Simulation summary

According to PBEsol, In3GaNAs3 (space group Cm, monoclinic) has a frequency of the lowest Γ-point optical mode (negative values denote imaginary frequencies) of 37.50 cm⁻¹.

According to HSE06, the (11-20) surface of V3Cr4 (space group R3m) (6.1 Å film) has an electronic density of states near the Fermi level (within about 0.2 eV) of 0.782 states/eV per atom.

At the PBEsol+SOC level, Ca substituting for La (19-fold site) in La2Ti2SiO9 (space group C2/m) (1 in 4) shows a net spin magnetic moment per cell of 0.998 μB, a maximum spin magnetic moment on a single atom of 0.384 μB and a maximum magnitude of the site-projected orbital moment of 0.001 μB.

According to HSE06, a neutral vacancy on the magnesium sublattice (VMg) (next to 3 Ir, 7 Mg and 4 Pd) in Mg6IrPd2 (space group P-3m1, trigonal) (36 atoms per supercell, pure elements as reference) (remark: doubtful: it includes the strain energy of another functional's geometry) has an energy of formation of -0.05 eV.

At the PBEsol level, ordered K0.5Na1.5O (space group Imma, orthorhombic) shows a volume of 18.5 A^3/atom.

At the HSE06 level, a nanosheet of In2HfSe3 (space group P2_1/m, monoclinic) (2-layer slab) shows a computed minimum direct energy gap of 0.866 eV.

According to vdW-DF-cx, the (010) surface of Ti5TaN6 (space group C2/m) (13.5 Å film) has an E_vac − E_F of 2.92 eV.

According to r2SCAN, a platinum atom occupying a tantalum lattice site (PtTa) in tantalum monoarsenide (TaAs) (space group I4_1md, tetragonal) (substitution level 1/18) has a substitution energy of 2.77 eV.

According to HSE06, the BeZn2Te3 (100) surface (space group Imm2, orthorhombic) (thickness t = 10.4 Å) has a computed minimum direct energy gap of 2.907 eV.

According to rVV10, the LaRhAsF (101) surface (space group P4/nmm, tetragonal) (thickness t = 10.9 Å) (remark: doubtful: it includes the strain energy of another functional's geometry) has a γ_surf of 1.11 J m⁻².

At the GAM level, neutral fluorine in an interstitial position (F_{i}) in CdZnGeO4 (space group Cm, monoclinic) (28-site supercell) shows a net spin magnetic moment per cell of 1 μB and a maximum spin magnetic moment on a single atom of 0.128 μB.

At the rev-vdW-DF2 level, a neutral Se vacancy (site 7 of 10) in Nb3Se5 (space group P1) (48-atom cell, Nb-rich) (remark: doubtful: it includes the strain energy of another functional's geometry) shows an energy of formation of 1.69 eV.

At the PBEsol level, a cadmium atom occupying a tin lattice site (CdSn) in distrontium stannate (Sr2SnO4) (space group Cmce, orthorhombic) (substitution level 1/4) shows a net spin magnetic moment per cell of 1.995 μB and a maximum spin magnetic moment on a single atom of 0.283 μB.

According to TM, CuAg3N4C4O4 (space group P-1) has a computed energy gap of 2.05 eV.

According to PBEsol, RuWNiCuAl4 (space group Fmm2, orthorhombic) (remark: doubtful: the cell and its end members may not have kept one structure) has an energy relative to the composition-weighted average of Ru2NiCuAl4 and W2NiCuAl4 in their Pmmm forms of 22.40 meV atom⁻¹.

At the r2SCAN level, an arsenic atom occupying a nitrogen lattice site (AsN) (site 3 of 4) in In5GaN4Sb2 (space group Cm, monoclinic) (As doping level: 12.5%) shows an a-axis length of 14.62 Å, a lattice parameter b of 3.889 Å, a c-axis lattice parameter of 9.124 Å, an avg. dopant–NN distance (4 neighbors) of 2.573 Å and a relative change in volume per atom of 5.674 %.

At the r2SCAN level, the (100) surface of Nb3N (space group Pnma) (8.2 Å film) shows an average nearest-neighbor distance ⟨d_NN⟩ of 2.133 Å, a film thickness measured between the outermost atomic centers of 6.826 Å and a shortest nearest-neighbor distance of 2.094 Å.

At the optPBE-vdW level, the (110) surface of TaNb2W3 (space group P4/mmm) (6.8 Å film) shows a computed energy gap of 0.00 eV.

At the r²SCAN+D3(BJ) level, a phosphorus atom occupying a tellurium lattice site (PTe) (site 1 of 4) in PtSTe (space group Pm, monoclinic) (substitution level 1/8) shows an electronic density of states near the Fermi level (within about 0.4 eV) of 0.246 states/eV per atom.

At the HSE06+D3 level, La4H3FCl8 (space group Imm2, orthorhombic) shows a mass per unit volume of 3.793 g/cc, an average nearest-neighbor distance ⟨d_NN⟩ of 2.625 Å, an a-axis length of 4.063 Å, a lattice parameter b of 26.29 Å, a c-axis lattice parameter of 7.059 Å and an average bond length from H to its 3 closest atoms of 2.343 Å.

According to HSE06, Tl2MnCl2Br4 (space group I4/mmm, tetragonal) (remark: doubtful) has a hole conductivity effective mass (directional harmonic mean) of 1.089 m_0.

At the HISS level, the SrZnSn2 (010) surface (space group P2_1/m, monoclinic) (thickness t = 9.0 Å) shows a computed energy gap of 0.00 eV.

According to HSE06, the (100) surface of Ta2CoSi2 (space group C2/m) (12.6 Å film) has a computed energy gap of 0.00 eV.

At the optB88-vdW level, a nanosheet of Hf3S2SeTe3 (space group P31m, trigonal) (3-layer slab) (remark: doubtful: the gap is so narrow that the bands may be crossed or inverted) shows a computed minimum direct energy gap of 0.668 eV.

At the MACE-MPA-0 (machine-learned potential) level, Ca2CdAuZn4 (space group Pm) shows an energy relative to the composition-weighted average of CaAuZn2 and CaCdZn2 in their Cmcm forms of 9.489 meV atom⁻¹.

At the MACE-MPA-0 (machine-learned potential) level, La5SnTe4 (space group I4/m, tetragonal) shows a frequency of the lowest Γ-point optical mode (negative values denote imaginary frequencies) of 50.68 cm⁻¹.

According to HSE03, the (110) surface of VFeGa (space group I4mm) (18.1 Å film) has an electronic density of states near the Fermi level (within about 0.2 eV) of 0.535 states/eV per atom.

At the vdW-DF-C09 level, Mg12Zn2InGa3 (space group P-6, hexagonal) shows an electronic density of states near the Fermi level (within about 0.4 eV) of 0.379 states/eV per atom.

At the r2SCAN level, the GaAl2C (10-10) surface (space group P6_3/mmc, hexagonal) (thickness t = 13.2 Å) shows a γ_surf of 1.37 J m⁻².

According to r2SCAN, ordered Hf1.5Ti0.5Pd (space group P4mm, tetragonal) has an a-axis length of 3.235 Å and a c-axis lattice parameter of 10.58 Å.

At the r²SCAN+D3(BJ)-ATM level, La2PdO2 (space group I4/mmm) shows a volume of 20.4 A^3/atom.

According to BEEF-vdW, an aluminum atom occupying a tin lattice site (AlSn) (6-fold site) in PdNiAu2Sn4 (space group P2/m, monoclinic) (substitution level 1/16) (remark: doubtful: it includes the strain energy of another functional's geometry) has a substitution energy of -0.14 eV.